First-principles data

Compound  Space group  Case  Functional  Remark  Result
RhBO3  R-3c  -  HSE06 hybrid DFT  -  total magnetic moment per atom 0.0 μB per atom
BeSiO3  R-3c  -  HSE06 hybrid DFT  -  total magnetic moment per atom 0.0 μB per atom
Ce2O2Se  #139  -  r2SCAN meta-GGA  -  bulk modulus K 75 GPa
(11-20) La2YMg2 surface  #166  -  r2SCAN meta-GGA  -  surface formation energy 0.9 J/m2
(1 0 0) ZnCoS2 surface  #115  -  r2SCAN meta-GGA  -  surface formation energy 0.7 J/m2
Ca5In6Al9  R-3m  -  r2SCAN, for the best-conducting or the mean polarisation  -  lowest plasmon resonance energy (max-conductivity or avg. polarization) 12.72 eV
MgZn2BeS4  I-42m  -  r2SCAN+rVV10  -  bulk modulus K 79 GPa
Mg7Ga3  #186  -  r2SCAN meta-GGA  -  bulk modulus K 47 GPa
Sr4Re6O19  #164  -  r2SCAN meta-GGA  -  volume 14 Å³ per atom
WMoS4  P-6m2  -  HSE06+D3  -  volume 17 Å³ per atom
(1 0 5) CaAu2Ga8 surface  #139  -  DFT (PBEsol)  -  work function φ 4.3 eV
NbIn4S2  #164  -  r2SCAN+rVV10  -  volume 23 Å³ per atom
Zn4In2As3I5  #25  -  r2SCAN meta-GGA  or more  largest principal effective mass of holes 50 mₑ
chalcopyrite CuBS2  -  temperature: 300  Boltzmann equation in PET-MAD, on a structure that the potential relaxed and DFT didn't  -  fractional contribution of the wave-like channel to κph at T = 300 K from the BTE using a machine-learning potential (MLP) 2.43 %; relative weight of the four-phonon channel in the scattering of phonons that carry heat, from MLIP-based Boltzmann transport at 300 K 10.2 %; κ-weighted median phonon MFP (MLIP, BTE, 300 K) 164.1 nm; a-axis lattice thermal conductivity at 300 K (BTE, machine-learned potential) 9.82 W/m·K; κL along b at 300 K (BTE, MLIP) 9.82 W/m·K; c-axis lattice thermal conductivity at 300 K from the Boltzmann transport equation with a machine-learned potential 11.67 W/m·K
(0001) B6TeO12 surface  #148  -  r2SCAN meta-GGA  may be polar  surface formation energy 0.9 J/m2
(1 1 1) fcc Fe23B6 surface  -  -  r2SCAN meta-GGA  -  surface formation energy 2.4 J/m2
Li2SrGeS4  I-42m  gap: HSE06, wavelength: 193, period: 100, width: 30, height: 150  an index that was given by hand  with an index that was given by hand  extinction ratio of the wire grid at 193 nm 57.1 dB; pass-axis transmittance of the wire grid at 193 nm 28 %; n (film, λ = 193 nm) 2.22; film k at 193 nm 1.18
Ba8AgP5  #17  -  r2SCAN meta-GGA  -  bulk modulus K 32 GPa
Na2LiTaNb2O6  #160  -  r2SCAN meta-GGA  -  ρ 6.83 g/cm³; energy above the lowest-energy combination of other phases 18 meV/atom; E_coh per atom 5.96 eV/atom
Pb4MgS5  C2/m  -  r2SCAN+rVV10  -  calculated electronic band gap 0.9 eV
Li2NbSbO6  #146  -  r2SCAN meta-GGA  -  calculated lowest direct bandgap 3.77 eV
beta-HfMo2O8  #15  -  HSE06 hybrid DFT  -  volume 13 Å³ per atom
K3BaPr4CuSeS8  #25  -  r2SCAN+rVV10  -  formation enthalpy -2.0 eV/atom
La2CuSbSe4S  #62  -  r2SCAN+rVV10  without LO-TO splitting  highest Γ-point phonon frequency 319 cm⁻¹